Simulation summary

An N dangling bond (backed by two Al and one Ga) (charge -1; 0.9 Å into the Al0.25Ga0.75N from the interface at the N face (000-1) of Al0.25Ga0.75N; nearest its centre are N at 0.0 Å, Al at 1.8 Å and Al at 1.8 Å) in a stack of Al₀.₂₅Ga₀.₇₅N with Si₃N₄ films on its polar faces was studied in PBEsol on HSE06 geometries (remark: atoms' shifts narrowly missed their lab check; one small model of the interface), where its defect-induced initial-state N 1s core-level shift for one atom 0.0 Å from the defect center equals -2.24 eV, its initial-state ΔBE(Al 2p) due to the defect (avg. of 2 atoms, 1.8 Å from defect center) equals -0.95 eV, its defect-induced initial-state Ga 2p core-level shift for one atom 1.8 Å from the defect center equals -0.93 eV, its defect-induced initial-state Ga 2p core-level shift for one atom 2.9 Å from the defect center equals -0.52 eV, its defect-induced ΔEB(N 1s) (initial state, averaged over 2 atoms 3.0 Å from the defect center, lower of 2 distinct values there) equals -0.56 eV and its initial-state N 1s BE shift due to the defect for the atom with the higher of 2 distinct values 3.0 Å from its center equals -0.48 eV. the reaction Co(acac)3* → Co(CH3C(O)CHC(CH2)O)(acac)2* + H* on Co/Si-terminated CoSi(100) precovered with 1.9 N(CH3)2 per nm² (1.56 nm² cell, acac: acetylacetonate) was studied in optB88-vdW//rev-vdW-DF2 (remark: the same calculation in rev-vdW-DF2 missed its lab check on clean surfaces' barriers), where its transition-state energy relative to the adsorbed reactant equals 0.59 eV and its ΔETS relative to the clean surface (gas-phase reference for both) equals 0.73 eV.